{"formula": "layered hexagonal (held flat) GaN with Ca on 33.3% of the cation sites and Nb on 16.7% of the cation sites", "case": "stress-free, one quasi-random Ga24Ca16Nb8N48 cell", "xc": "r2SCAN+rVV10", "Bader charge of Ga (average) [e]": 1.61, "Bader charge of Nb (average) [e]": 2.36, "Bader charge of Ca (average) [e]": 1.44, "Bader charge of N (average) [e]": -1.68}
{"formula": "the reaction Si3H8* → SiH3SiHSiH3* + H* on Si-terminated tetragonal WSi2(112) precovered with 6.4 Br per nm²", "case": "1.24 nm² cell", "xc": "RPBE//rev-vdW-DF2", "remark": "the layer has a lower arrangement that the search missed; the surface itself rearranges; the layer rearranges into a higher form than its reference, and a lower one may exist", "transition-state level on the energy profile, with the gas-phase reactant as zero [eV]": 2.34, "ΔΔE_TS (covered − clean, each vs. gas phase) [eV]": 1.64}
{"formula": "beta-Ga₂O₃", "case": "complex formed by Ca substituting for Ga and Li in an interstitial position, charge +1, spin 1/2, on the Ga site with 6 O at a mean 2.00 Å, about C1 symmetry, nucleus: O with 2 Ga at 1.91 to 2.07 Å and 1 Ca at 2.31 Å, with the most spin", "xc": "HSE06 hybrid DFT", "p-projected spin magnetization within the atom's PAW sphere [electrons]": 0.676}
{"formula": "the reaction 3 Pt(s) + Zn(C2H5)2(g) → Pt3Zn(s) + 3/2 C(s) + 5/2 CH4(g)", "xc": "optB88-vdW//rev-vdW-DF2", "remark": "this method missed its lab check, putting depositions too far uphill", "reaction energy (electronic) [eV]": -3.54, "free energy of reaction, ΔGr, at 200 °C and a partial pressure of 1 bar for each gas [eV]": -4.30, "free energy of reaction, ΔGr, at 300 °C and a partial pressure of 1 bar for each gas [eV]": -4.44, "free energy of reaction, ΔGr, at 400 °C and a partial pressure of 1 bar for each gas [eV]": -4.58}
{"formula": "gas-phase abstraction Cu(iPr-amd) + NH₂ → Cu(CH₃CH(CH₂)NC(CH₃)NCH(CH₃)CH₃) + NH₃", "case": "iPr-amd: N,N'-diisopropylacetamidinate", "xc": "transition-state theory with Eckart tunneling on PW6B95-D3(BJ)//ωB97X-D3(BJ)", "remark": "not checked against measurements; overstated, as the saddle lies below the reactants; the pair may be trapped as a complex", "log10 of the high-pressure-limit rate constant (cm³ molecule⁻¹ s⁻¹) at 100 °C": -9.2, "log10 of the high-pressure-limit rate constant (cm³ molecule⁻¹ s⁻¹) at 200 °C": -9.2, "log10 of the high-pressure-limit rate constant (cm³ molecule⁻¹ s⁻¹) at 300 °C": -9.2, "log10 of the high-pressure-limit rate constant (cm³ molecule⁻¹ s⁻¹) at 400 °C": -9.4}
{"formula": "Si₃H₈* dissociating into SiH₃SiHSiH₃* and H* on Ru/Si-terminated RuSi (CsCl type) (110) precovered with 6.2 CO per square nanometre", "case": "slab cell with a surface area of 0.97 nm²", "xc": "rev-vdW-DF2", "remark": "this method missed its lab check on clean surfaces' barriers; an adsorbed state may be short-lived; the barrier may be too high, as the path starts above the reactants' lowest state", "reverse activation energy relative to the separately adsorbed products [eV]": 0.96}
{"formula": "Si absorbed interstitially just beneath the RuAl(110) surface with Al/Ru termination", "case": "areal silicon concentration 1.3 nm⁻², lowest-energy configuration with the atom 2.15–4.3 Å below the surface", "xc": "BEEF-vdW on rescaled rev-vdW-DF2 geometries", "remark": "the same calculation in rev-vdW-DF2 missed its lab check on pure metals; metastable, as a structure with a displaced host atom lies over 1 eV lower", "absorption energy (Si taken from solid Si, negative if exothermic) [eV]": 3.67, "energy relative to adsorbed Si [eV]": 4.65}
{"formula": "Si₂H₆(ads) → 2 SiH₃(ads) on Ru(10-15) with 5.9 preadsorbed Si atoms per nm²", "case": "slab cell with a surface area of 1.35 nm²", "xc": "harmonic transition-state theory on RPBE//rev-vdW-DF2", "remark": "an adsorbate has partly split; an adsorbed state may be short-lived; it may split as it lands", "log10 of the forward rate coefficient in s⁻¹ at 200 °C": 9.8, "log10 of the forward rate coefficient in s⁻¹ at 300 °C": 10.2, "log10 of the forward rate coefficient in s⁻¹ at 400 °C": 10.6}
{"formula": "5-atom Mg cluster on bare C54-TiSi₂(001)", "case": "most stable isomer not lying flat on the surface", "xc": "r2SCAN+rVV10", "remark": "the thin slab distorts; the surface is metastable, as it has a lower form", "shortest Mg-Mg bond length in the cluster [Å]": 2.94, "d_min(Si_surf) [Å]": 2.61, "cluster-projected net spin moment, Hirshfeld scheme [μ_B]": 0.0, "E_adh, frozen free-cluster reference (positive = bound) [eV]": 6.57}
{"formula": "fluorinated bixbyite Y2O3(111), with 3.1 F per nm²", "case": "reaction Y* + 3 F* + 2 H2(g) → Y vacancy + YH2F(g) + 2 HF(g) at a top Y atom (originally bonded to 3 O and 3 F), 1.94 nm² cell", "xc": "rev-vdW-DF2//r2SCAN+rVV10", "remark": "r2SCAN+rVV10 missed its lab check on which materials etch", "ΔE_overall per atom removed [eV]": 12.69}
{"formula": "hydroxylated (1-102) surface of α-Al₂O₃, with 4.1 terminal and 4.1 bridging OH per square nanometre", "case": "ordered monolayer of the silanetriol C10H7F17O3Si (O-H* + R-Si(OH)3 → O-Si(OH)2R* + H2O, R = 1H,1H,2H,2H-perfluorodecyl), 2-molecule cell, 2.74 molecules/nm²", "xc": "rev-vdW-DF2", "remark": "this kind of calculation missed its lab check; such changes were mostly too negative; the silanes aren't cross-linked", "coating-induced work function change Δφ from the vacuum level shift under flat-band conditions [eV]": 0.93}
{"formula": "monoclinic HfO₂", "sg": "P2₁/c, monoclinic", "case": "complex formed by Mg substituting for Hf and Ta substituting for Hf, lowest formation energy configuration for each q", "xc": "r2SCAN meta-GGA", "remark": "not checked against measurements", "relaxation volume at charge -2, Fermi level at the top of the valence band [Å³]": 1.1, "relaxation volume for q = -2, EF at the CBM [Å³]": -0.6}
{"formula": "zinc-blende GaAs", "sg": "F-43m", "case": "C on As's site next to interstitial Li, in its lowest form at each charge", "xc": "r2SCAN meta-GGA", "relaxation volume of the defect with charge 0 [Å³]": -19.1, "biaxial strain coefficient of the formation energy, (001) plane, tensile strain positive, charge state q = 0 [meV/%]": 99, "dE_f/dε for uniaxial stress ∥ [110] (ε > 0 in tension, q = 0, min. over orientations) [meV/%]": 46, "dE_f/dε for uniaxial stress ∥ [110] (ε > 0 in tension, q = 0, max. over orientations) [meV/%]": 51}
{"formula": "4H-SiC", "case": "complex formed by Cl substituting for C and Ga substituting for Si, 4H polytype, charge +1, spin 1/2, on the hexagonal site of C and the hexagonal site of Si, about Cs symmetry, nucleus: Cl with 3 Si at 2.22 to 2.47 Å and 1 Ga at 2.36 Å, part of the defect, 2.47 Å from the atom with the most spin", "xc": "DD-PBE0 on HSE06 geometries", "net spin within the atom's Voronoi cell [electrons]": 0.021}
{"formula": "pristine wurtzite ZnO(10-10)", "case": "reaction Ta(NMe2)5 → Ta(NMe2)4* + NMe2* (dissociative adsorption), in-plane supercell area 1.34 nm²", "xc": "RPBE//r2SCAN+rVV10", "remark": "not checked against measurements", "ΔE_ads before reaction (negative if bound) [eV]": 1.14, "reaction energy ΔE, separated reactants → product [eV]": 0.35}
{"formula": "wurtzite AlN with Mg on 25% of the cation sites and Zr on 25% of the cation sites, with the dopants confined to every second basal plane", "case": "stress-free, Al24Mg12Zr12N48 cell, single domain", "xc": "r2SCAN+rVV10", "clamped-ion contribution to the piezoelectric constant e33 [C m⁻²]": -0.55, "e33^int [C m⁻²]": 2.63, "frozen-ion elastic constant C33 [GPa]": 355}